Computed values

DFT-r2SCAN run on Ni4Pt2In2N [P4/mmm], (112) surface, no spin finished: γ_surf = 1.4 J/m2
DFT-r2SCAN run on V6Ba10O25 [P-6, hexagonal], (10-11) surface finished: γ_surf = 0.6 J/m2
r2SCAN+rVV10 run on AgLiKSbS4 [I-4, tetragonal], (301) surface finished: γ_surf = 0.4 J/m2
r2SCAN+rVV10 run on RbGeCl3 [Pna2_1, orthorhombic], (100) surface finished: γ_surf = 0.2 J/m2
DFT-r2SCAN run on Co5FeTi2 [P4/mmm, tetragonal], (102) surface finished: γ_surf = 2.6 J/m2
DFT-r2SCAN run on Ir2RuCsAs3 [P2_1/m, monoclinic], (101) surface finished: γ_surf = 0.2 J/m2
DFT-r2SCAN run on ZrCr4N5 [C2/m, monoclinic], (201) surface finished: γ_surf = 1.7 J/m2
DFT-r2SCAN run on Zn12As7Te2 [C2/m, monoclinic], (511) surface finished: γ_surf = 0.5 J/m2
DFT-r2SCAN run on PaCaSb2 [I4_1/amd, tetragonal], (100) surface finished: γ_surf = 0.6 J/m2
DFT-r2SCAN run on SrCa2Ni3Ir3 [P2], (201) surface, no spin finished: γ_surf = 1.5 J/m2
DFT-r2SCAN run on CoW2VB3 [Cmcm, orthorhombic], (113) surface, no spin finished: γ_surf = 3.5 J/m2
DFT-PBEsol run on GaNi2Mg3La3 [P-62m, hexagonal], (11-22) surface, no spin finished: γ_surf = 1.1 J/m2
DFT-r2SCAN run on NiAs-type SnCu, (11-22) surface, another cut finished: γ_surf = 1.0 J/m2
DFT-PBEsol run on Y2GaSn [P21/m], (10-1) surface finished: γ_surf = 0.9 J/m2
r2SCAN+D4 run on GaSiTe [P63mc], (10-10) surface finished: γ_surf = 0.7 J/m2
r2SCAN+rVV10 run on Al4GeSiTe2 [I-42m, tetragonal], (102) surface finished: γ_surf = 0.8 J/m2
DFT-r2SCAN run on Ag47SbS24 [Amm2, orthorhombic], (100) surface finished: γ_surf = 0.3 J/m2
DFT-r2SCAN run on NbAlO3 [P-62m, hexagonal], (10-13) surface (remark: may be polar) finished: γ_surf = 2.1 J/m2
DFT-r2SCAN run on Sr2IrSbO6 [P21/c], (112) surface finished: γ_surf = 1.3 J/m2
DFT-r2SCAN run on Sc2Co3Si [P63/mmc], (10-12) surface finished: γ_surf = 1.9 J/m2
DFT-r2SCAN run on RhLu7Ge4O20 [P1, triclinic], (10-2) surface finished: γ_surf = 1.1 J/m2
r2SCAN+rVV10 run on Rh5CuIn6 [Pmmn], (001) surface finished: γ_surf = 1.2 J/m2
DFT-r2SCAN run on Ga2Zn6O9 [P-31m, trigonal], (2-1-12) surface finished: γ_surf = 0.9 J/m2
r2SCAN+D4 run on IrTe [P-3m1], (0001) surface finished: γ_surf = 0.2 J/m2